Simulation summary

Q: What does r2SCAN meta-GGA give for CaY<sub>2</sub>Au<sub>2</sub>ZnIn<sub>3</sub> (space group #44)?
A: The E<sub>f</sub> is -0.74 eV/atom.

Q: What does HSE06 hybrid DFT give for ordered Cs<sub>0.5</sub>K<sub>0.375</sub>Rb<sub>0.125</sub>CdSb<sub>0.5</sub>As<sub>0.5</sub> (space group #1)?
A: The E<sub>f</sub> is -0.47 eV/atom.

Q: What does optB88-vdW give for intermetallic CoCu<sub>2</sub> (space group #10) (remark: doubtful: it includes the strain energy of another functional's geometry)?
A: The E<sub>f</sub> is 0.14 eV/atom.

Task: estimate the r2SCAN meta-GGA result for Ti4RuPd (space group P4/mmm).
Answer: E<sub>f</sub> -0.52 eV/atom

Task: estimate the r2SCAN+D3(BJ) result for ordered KAlSe<sub>0.5</sub>S<sub>0.5</sub>Te (space group #5) (remark: doubtful: it includes the strain energy of another functional's geometry).
Answer: E<sub>f</sub> -1.14 eV/atom

Q: What does DFT (PBEsol) give for InGa3AlP4Sb (space group Pm)?
A: The E<sub>f</sub> is -0.29 eV/atom.

Q: What does PET-OMat-S (machine-learned potential) give for intermetallic Mg<sub>4</sub>PdPtCu<sub>6</sub> (space group #166)?
A: The E<sub>f</sub> is -0.32 eV/atom.

Q: What does DFT (PBEsol) give for intermetallic V<sub>11</sub>Ru (space group #71)?
A: The E<sub>f</sub> is -0.12 eV/atom.

Task: estimate the r2SCAN meta-GGA result for Nb<sub>7</sub>C<sub>3</sub>N<sub>4</sub> (space group #187).
Answer: E<sub>f</sub> -0.91 eV/atom

Task: estimate the rSCAN result for ordered SrYCuSe<sub>0.5</sub>S<sub>0.5</sub>Te<sub>2</sub> (space group #38) (remark: doubtful: it includes the strain energy of another functional's geometry).
Answer: E<sub>f</sub> -1.55 eV/atom

Q: What does optB88-vdW give for Hf3S2SeTe3 (space group P31m)?
A: The E<sub>f</sub> is -1.30 eV/atom.

Q: What does MACE-MPA-0 (machine-learned potential) give for Ag3AsO4 (space group P-43n)?
A: The E<sub>f</sub> is -0.75 eV/atom.
Experiment gives it a formation enthalpy of -0.82215 eV/atom.

Task: estimate the r2SCAN meta-GGA result for Cs4F3Br (space group Pmmm).
Answer: E<sub>f</sub> -2.60 eV/atom

Q: What does r2SCAN meta-GGA give for Cs<sub>2</sub>OsO<sub>2</sub>F<sub>4</sub> (space group #12)?
A: The E<sub>f</sub> is -2.26 eV/atom.

Task: estimate the HSE06 hybrid DFT result for Sb2Ge2O7 (space group C2/m).
Answer: E<sub>f</sub> -1.45 eV/atom

Q: What does BEEF-vdW give for intermetallic ScIrGa<sub>2</sub> (space group #11) (remark: doubtful: it includes the strain energy of another functional's geometry)?
A: The E<sub>f</sub> is -0.67 eV/atom.

Q: What does DFT-LDA give for LaScO3 (space group R-3)?
A: The E<sub>f</sub> is -3.77 eV/atom.

Task: estimate the PET-MAD-S 1.6 (machine-learned potential) result for intermetallic Ba<sub>3</sub>Al<sub>4</sub> (space group #71).
Answer: E<sub>f</sub> -0.24 eV/atom

Task: estimate the DFT (PBEsol) result for tantalum molybdenum silicide (TaMoSi) (space group #62).
Answer: E<sub>f</sub> -0.50 eV/atom

Task: estimate the r2SCAN+rVV10 result for Sc<sub>2</sub>AsTe (space group #166).
Answer: E<sub>f</sub> -1.55 eV/atom

Q: What does TM give for intermetallic NbMo<sub>3</sub>Al<sub>4</sub> (space group #107)?
A: The E<sub>f</sub> is -0.20 eV/atom.

Q: What does HSE06+D3(BJ) give for an ultrathin sheet of tantalum tin platinum selenide (TaSnPt<sub>2</sub>Se<sub>8</sub>) (space group #6) (thickness 1 layer) (remark: doubtful: it includes the strain energy of another functional's geometry)?
A: The E<sub>f</sub> is -0.34 eV/atom.

Task: estimate the r2SCAN meta-GGA result for MgBeSi<sub>2</sub>AsP<sub>3</sub> (space group #1).
Answer: E<sub>f</sub> -0.40 eV/atom

Task: estimate the DFT-LDA result for niobium telluride (Nb<sub>5</sub>Te<sub>4</sub>) (space group #87) (remark: doubtful: it includes the strain energy of another functional's geometry).
Answer: E<sub>f</sub> -0.42 eV/atom